Computed values

With DD-RSH-CAM, we obtain for a Mg dopant on a Sc site in orthorhombic KSc$_2$F$_7$ (Cmmm) (remark: further charges may be stable) a transition level above valence band (0/-1) of 4.45 eV and a transition level below conduction band (0/-1) of 8.48 eV.

Calculations on an O dopant on a F site in rhombohedral Cs$_2$LiAl$_3$F$_{12}$ (R$\bar{3}$m) (18h position, fractional coordinates 0.13, 0.87, 0.18) with r2SCAN with HSE06 band edges yield a transition level above valence band (+1/0) of 1.49 eV, a transition level below conduction band (+1/0) of 8.12 eV, a transition level above valence band (0/-1) of 4.19 eV and a transition level below conduction band (0/-1) of 5.42 eV.

Calculations on the (101) surface plane of laurionite (lead hydroxide chloride) (Cl termination above H) with r²SCAN yield an outer atoms move out from slab middle (Cl) of -0.17 Å.

Calculations on the monoclinic Ba$_2$ZnSi$_2$O$_7$ (010) surface (C2/c) (2 Ba termination above 2 O, from the bulk band edges) with HSE06 yield an electron affinity of -1.18 eV.

With r²SCAN, we obtain for a small electron polaron in γ-yttrium pyrosilicate (P2$_1$/c) a trapping energy of 0.07 eV, a level below conduction band of 1.38 eV, a distortion energy of 1.31 eV and a hopping barrier of 0.07 eV.

With r2SCAN with HSE06 band edges, we obtain for a Co dopant on a Li site in triclinic Li$_8$Nb$_2$O$_9$ (P$\bar{1}$) (2i, frac. coords. 0.29 0.63 0.05, growth conditions minimizing the defect's E$_{form}$) (remark: further charges may be stable) a formation energy with Fermi level at valence band top (charge +4) of -6.42 eV, a formation energy with Fermi level at valence band top (charge +3) of -5.94 eV, a formation energy with Fermi level at valence band top (charge +2) of -4.69 eV, a formation energy with Fermi level at valence band top (charge +1) of -2.23 eV and a formation energy with Fermi level at valence band top (charge 0) of 1.32 eV.

Calculations on interstitial H in orthorhombic tantalum(V) nitride (Cmcm) with HSE06 yield a transition level above valence band (+1/0) of 2.24 eV and a transition level below conduction band (+1/0) of 0.00 eV.

Calculations on interstitial Ge in β-germanium(IV) sulfide with r2SCAN+rVV10 with HSE06 band edges (remark: further charges may be stable) yield a transition level above valence band (+2/0) of 1.47 eV, a transition level below conduction band (+2/0) of 2.00 eV, a transition level above valence band (0/-2) of 3.01 eV and a transition level below conduction band (0/-2) of 0.46 eV.

With HSE06, we obtain for B on C's site next to Be on Si's site in 4H-SiC (P63mc) (remark: B_C–Be_Si can rearrange into a lower defect; shallow levels aren't counted) a lowest stable charge of -3 e.

With r2SCAN+rVV10, we obtain for trigonal Ta$_3$TeIBr$_6$ (P3m1) an energy above hull of 0.0 meV/atom, a cohesive energy of 4.36 eV/atom, a density of 6.90 g/cm³ and a formation energy with spin-orbit coupling of -0.906 eV/atom.

With r²SCAN, we obtain for the chalcopyrite BeGeAs$_2$ (101) surface (half a plane of As termination above Be, from the bulk band edges) an electron affinity of 3.80 eV.

With r2SCAN with HSE06 band edges, we obtain for interstitial H in orthorhombic lithium tantalate (Pnma) (growth conditions giving the lowest defect formation energy) a formation energy with Fermi level at valence band top (charge +1) of -1.95 eV and a formation energy with Fermi level at valence band top (charge -1) of 5.54 eV.

With r2SCAN with HSE06 band edges, we obtain for a La dopant on a Ca site in orthorhombic calcium diselenite (Pbca) (remark: further charges may be stable) a unpaired electrons (charge +1) of 0.00, a unpaired electrons (charge 0) of 1 and a unpaired electrons (charge -1) of 0.00.

Calculations on a Ga dopant on a Zr site neighboring a Ta dopant on a Zr site in monoclinic zirconium dioxide (P2$_1$/c) with HSE06 yield a binding energy (positive if they attract) (Ga_Zr(0) + Ta_Zr(+1) → Ga_Zr–Ta_Zr(+1)) of 0.13 eV, a binding energy (positive if they attract) (Ga_Zr(-1) + Ta_Zr(+1) → Ga_Zr–Ta_Zr(0)) of 0.36 eV and a binding energy (positive if they attract) (Ga_Zr(-1) + Ta_Zr(0) → Ga_Zr–Ta_Zr(-1)) of 0.12 eV.

In experiments on MnNiSb (F-43m), the saturation moment per atom is 1.33 μB (C1_b half-Heusler). Calculations on half-Heusler MnNiSb with r²SCAN yield a net moment of 1.35 μB per atom.

With r²SCAN, we obtain for the (101) surface of YCu4Al8 (I4/mmm) (ending in Al over Cu2Al2 and, on the other side, ending in Al over YCu2Al2) a mean surface energy of 1.24 J/m² and a mean tensile surface stress averaged over directions of 1.9 N/m.

With r2SCAN with HSE06 band edges, we obtain for a N antisite on the As site in orthorhombic Ca$_3$AsN (Pnma) a unpaired electrons (charge 0) of 0.00 and a unpaired electrons (charge -1) of 1.

With r2SCAN+U, we obtain for the (101) surface of Gd2NiO4 (I4/mmm) (ending in O over Gd, from the bulk band edges) an electron affinity of 2.11 eV.

With HSE06, we obtain for Sc on Hf's site next to Sc on Hf's site in HfO2 (Pca21) (remark: the host may rearrange around Sc_Hf–Sc_Hf(+1)) a net spin moment (charge +1) of 1 μB.

With r2SCAN with HSE06 band edges, we obtain for BaAgSF (P4/nmm) a p type limit above valence band of -0.24 eV and a n type limit below conduction band of 1.09 eV.

Calculations on the (110) surface of Sc4TiN4 (I4/m) (ending in half a plane of Ti over ScN) with r²SCAN yield a work function of 2.77 eV.

Calculations on the tetragonal Sr$_2$Sb (103) surface (I4/mmm) (half a plane of Sr termination above Sr and Sb) with r2SCAN+rVV10 yield a tensile surface stress averaged over directions of 0.6 N/m.

Calculations on an In vacancy defect in monoclinic In$_2$Ta$_3$Cl$_9$ (C2/m) (growth conditions giving the lowest defect formation energy) with r2SCAN+rVV10 with HSE06 band edges (remark: further charges may be stable) yield a formation energy with Fermi level in mid gap of -0.34 eV.

With r2SCAN with HSE06 band edges, we obtain for interstitial O in SrWO4 (P4/nbm) (in the growth that favours it most) (remark: further charges may be stable) a formation energy with Fermi level in mid gap of 2.77 eV.